DFT results

Au1 Nb8 (I4/mmm, tetragonal)
functional: LDA
electronic DOS in a window of about ±0.2 eV centered on the Fermi energy: 0.841 states/eV per atom